Q: What does DFT (PBE) give for a (010) slab of petříčekite (copper diselenide) (6.1 Å film)?
A: The density of electronic states g(E) within roughly 0.2 eV on either side of the Fermi level is 0.512 states/eV per atom.

Q: What does DFT (r2SCAN) give for a (001)-oriented film of PdAu (about 12 Å thick ({111} on the underlying cubic axes))?
A: The calculated band gap is 0.00 eV.